formula	space group	system	method	result	experiment
Bi2TeO6	Cmce	Zr on the Te site	r2SCAN, against HSE06's band edges	acceptor ionization energy 0.74 eV; deepest defect level measured from the nearest band edge 0.74 eV	-
(021)-oriented brookite titania surface	-	-	r2SCAN	ionization potential 7.66 eV	TiO2 (phase not stated): ionisation energy = 7.3 eV